{"formula": "amorphous In-Ga-O with In:Ga = 2:1", "case": "metal with the most spin at an O vacancy (charge +1)", "xc": "HSE06 on r2SCAN geometries", "remark": "not checked against measurements; a learned potential made the glass; this method's Ga and In couplings were 30 to 70% too small in two measured radicals; the isotropic part lacks core polarization; such forms are almost never the stable ones; most sites may ionize in a larger cell; some sites aren't minima in HSE06", "mean ¹¹⁵In Fermi-contact coupling over 10 sites that are In [MHz]": 2596, "Fermi-contact term of the ¹¹⁵In hyperfine interaction (lowest value among 10 sites where that atom is In) [MHz]": 1541, "highest ¹¹⁵In Fermi contact hyperfine coupling over 10 sites where the metal in question is In [MHz]": 4386, "1σ dispersion of A_iso(¹¹⁵In) among 10 sites where that is In [MHz]": 944, "isotropic ¹¹⁵In hyperfine coupling, mean over the 6 sites where it's bonded to 4 O [MHz]": 2686, "isotropic ¹¹⁵In hyperfine coupling, mean over the 3 sites where it's bonded to 5 O [MHz]": 2247}